Computed values

BAs (boron arsenide) (space group P-6m2); rev-vdW-DF2; lowest optical phonon at the zone centre (negative if imaginary): 29.95 cm⁻¹
Cd2SnSiO6 (space group R3); MACE-MPA-0+D3(BJ) (machine-learned potential); volume: 12 Å³ per atom
ordered SnS<sub>1.5</sub>Se<sub>0.5</sub> (space group P3m1), (0001) biaxial strain, ε = +1%; PBE+D3(BJ); strain normal to the (0001) plane: -0.862 %
ZrVMoSi6 (space group P2), +0.8% biaxial strain in the (001) plane; RPBE; density of states within about 0.2 eV of the Fermi level: 0.373 states/eV per atom